Q: What does r2SCAN give for B1 La2 Mg2 Rh4 (I4/mmm, #139)?
A: The unscreened Drude plasma energy is 3.68 eV, the minimum unscreened plasma energy over polarizations is 3.51 eV, the lowest plasmon energy ħω_pl is 12.59 eV, the solar energy absorption of an opaque layer is 46 %, the fraction of daylight transmitted by a 10-nm-thick film is 25 % and the energy width ΔE of the hyperbolic window is 0.00 eV.

Task: estimate the r2SCAN result for Ir1 Sn2 Y2 (C2/m, #12).
Answer: unscreened Drude plasma energy 2.84 eV, minimum unscreened plasma energy over polarizations 2.27 eV, lowest plasmon energy ħω_pl 14.69 eV, solar energy absorption of an opaque layer 51 %, fraction of daylight transmitted by a 10-nm-thick film 29 % and energy width ΔE of the hyperbolic window 0.00 eV

Q: What does r2SCAN give for Al1 Pt4 Sc2 Sn1 (Amm2, #38)?
A: The unscreened Drude plasma energy is 3.38 eV, the minimum unscreened plasma energy over polarizations is 2.51 eV, the lowest plasmon energy ħω_pl is 11.96 eV, the solar energy absorption of an opaque layer is 47 %, the fraction of daylight transmitted by a 10-nm-thick film is 27 % and the energy width ΔE of the hyperbolic window is 0.18 eV.

Q: What does r2SCAN give for Hf1 Si1 Zr1 (P-62m, #189)?
A: The unscreened Drude plasma energy is 2.89 eV, the minimum unscreened plasma energy over polarizations is 1.91 eV, the lowest plasmon energy ħω_pl is 17.60 eV, the localised surface plasmon Q factor (−ε_1/ε_2) for 633 nm light is 0.03, the solar energy absorption of an opaque layer is 46 % and the fraction of daylight transmitted by a 10-nm-thick film is 21 %.

Task: estimate the r2SCAN result for In1 Pd2 Zr3 (P4/mmm, #123).
Answer: unscreened Drude plasma energy 4.24 eV, minimum unscreened plasma energy over polarizations 3.69 eV, lowest plasmon energy ħω_pl 12.09 eV, localised surface plasmon Q factor (−ε_1/ε_2) for 633 nm light 0.29, solar energy absorption of an opaque layer 40 % and fraction of daylight transmitted by a 10-nm-thick film 34 %

Q: What does r2SCAN give for Au4 Cu1 Mg2 Y1 (R-3m, #166)?
A: The unscreened Drude plasma energy is 5.53 eV, the minimum unscreened plasma energy over polarizations is 4.60 eV, the lowest plasmon energy ħω_pl is 10.13 eV, the localised surface plasmon Q factor (−ε_1/ε_2) for 633 nm light is 1.2, the solar energy absorption of an opaque layer is 30 % and the fraction of daylight transmitted by a 10-nm-thick film is 33 %.

Q: What does r2SCAN give for Ga4 La1 Pd1 Ru2 (R-3m, #166)?
A: The unscreened Drude plasma energy is 4.22 eV, the minimum unscreened plasma energy over polarizations is 2.42 eV, the lowest plasmon energy ħω_pl is 14.72 eV, the localised surface plasmon Q factor (−ε_1/ε_2) for 633 nm light is 0.11, the solar energy absorption of an opaque layer is 43 % and the fraction of daylight transmitted by a 10-nm-thick film is 31 %.

Task: estimate the r2SCAN+rVV10 result for La6AuS5 (C2/m).
Answer: unscreened Drude plasma energy 2.27 eV, minimum unscreened plasma energy over polarizations 1.96 eV, lowest plasmon energy ħω_pl 11.84 eV, localised surface plasmon Q factor (−ε_1/ε_2) for 633 nm light 0.99, solar energy absorption of an opaque layer 46 % and fraction of daylight transmitted by a 10-nm-thick film 72 %

Task: estimate the r2SCAN result for Rh5 Ti1 (Cmmm, #65).
Answer: unscreened Drude plasma energy 5.24 eV, minimum unscreened plasma energy over polarizations 4.11 eV, lowest plasmon energy ħω_pl 9.64 eV, localised surface plasmon Q factor (−ε_1/ε_2) for 633 nm light 0.39, solar energy absorption of an opaque layer 26 % and fraction of daylight transmitted by a 10-nm-thick film 10 %

Task: estimate the r2SCAN result for Al2 Ca3 Ga3 (Cmcm, #63).
Answer: unscreened Drude plasma energy 2.80 eV, minimum unscreened plasma energy over polarizations 1.95 eV, lowest plasmon energy ħω_pl 12.85 eV, localised surface plasmon Q factor (−ε_1/ε_2) for 633 nm light 0.02, solar energy absorption of an opaque layer 43 % and fraction of daylight transmitted by a 10-nm-thick film 20 %

Q: What does r2SCAN give for Rh2 W1 (Pnma, #62)?
A: The unscreened Drude plasma energy is 3.62 eV, the minimum unscreened plasma energy over polarizations is 3.32 eV, the lowest plasmon energy ħω_pl is 10.55 eV, the solar energy absorption of an opaque layer is 36 %, the fraction of daylight transmitted by a 10-nm-thick film is 10 % and the energy width ΔE of the hyperbolic window is 0.00 eV.

Q: What does r2SCAN give for Pt2 Zn3 (Fdd2, #43)?
A: The unscreened Drude plasma energy is 5.31 eV, the minimum unscreened plasma energy over polarizations is 4.84 eV, the lowest plasmon energy ħω_pl is 13.67 eV, the localised surface plasmon Q factor (−ε_1/ε_2) for 633 nm light is 0.24, the solar energy absorption of an opaque layer is 39 % and the fraction of daylight transmitted by a 10-nm-thick film is 32 %.

Q: What does r2SCAN give for Y2Rh5Zn2Sn (P4/mbm)?
A: The unscreened Drude plasma energy is 4.05 eV, the minimum unscreened plasma energy over polarizations is 3.11 eV, the lowest plasmon energy ħω_pl is 11.80 eV, the localised surface plasmon Q factor (−ε_1/ε_2) for 633 nm light is 0.20, the solar energy absorption of an opaque layer is 42 % and the fraction of daylight transmitted by a 10-nm-thick film is 29 %.

Q: What does r2SCAN give for TaNb2As (I-4)?
A: The unscreened Drude plasma energy is 1.62 eV, the minimum unscreened plasma energy over polarizations is 1.51 eV, the lowest plasmon energy ħω_pl is 21.08 eV, the solar energy absorption of an opaque layer is 40 %, the fraction of daylight transmitted by a 10-nm-thick film is 18 % and the energy width ΔE of the hyperbolic window is 0.00 eV.

Q: What does r2SCAN give for Al1 Fe2 W1 (P4/mmm, #123)?
A: The unscreened Drude plasma energy is 3.44 eV, the minimum unscreened plasma energy over polarizations is 2.50 eV, the lowest plasmon energy ħω_pl is 21.65 eV, the solar energy absorption of an opaque layer is 44 %, the fraction of daylight transmitted by a 10-nm-thick film is 22 % and the energy width ΔE of the hyperbolic window is 0.00 eV.

Q: What does r2SCAN give for Ni1 S4 V2 (Fd-3m, #227)?
A: The unscreened Drude plasma energy is 1.52 eV, the lowest plasmon energy ħω_pl is 21.39 eV, the solar energy absorption of an opaque layer is 61 %, the fraction of daylight transmitted by a 10-nm-thick film is 44 % and the average interband contribution to Im(ε) in the 800–2500 nm range is 15.